First-principles data

Within DFT (PBEsol), a neutral C-on-N antisite (site 1 of 2) in Hf5ZrC4N2 (P3m1) (48-atom cell) is found to have a density of states within about 0.4 eV of the Fermi level of 0.183 states/eV per atom. A neutral H interstitial in Ir2RhGa4 intermetallic (I4/mmm) (28-atom host supercell) was studied in r²SCAN+SOC, where its density of states within about 0.4 eV of the Fermi level equals 0.387 states/eV per atom. A neutral C interstitial in AuSn3Te4 (gold tin telluride) (R3m) (32-atom host supercell) was studied in HSEsol, where its density of states within about 0.4 eV of the Fermi level equals 0.338 states/eV per atom. Cu2VSe4 (P-42m) was studied in MS0, where its density of states within about 0.4 eV of the Fermi level equals 0.636 states/eV per atom.